Simulation summary

1. As7 Ca2 I1(201) slab [P213]: DFT (r2SCAN) (remark: perhaps lowered by a distortion) surface energy 0.3 J/m^2
2. Si2 W1 [Cccm]: DFT (r2SCAN) crystal density 9.93 g/cm³, formation energy ΔEcp relative to the most competing phases 41 meV atom⁻¹, cohesion energy 6.04 eV per atom, D(EF) 0.03 per eV per atom; vs observed: Si2 W1 (tetragonal, I4/mmm): density 9.87 g/cm³ (theoretical density)
3. paraelectric BaAl2O4: DFT (r2SCAN) magnetic moment per atom 0.0 μB per atom
4. MgCr5S8 [I-4m2]: hybrid DFT (HSE06) calculated smallest direct band-gap energy Eg,dir 1.72 eV